Simulation summary

compound & symmetry & case & method & calculated VBM–CBM gap [eV] \\
\hline
AlTiBO5 & #58 & no spin & r²SCAN+U & 2.35 \\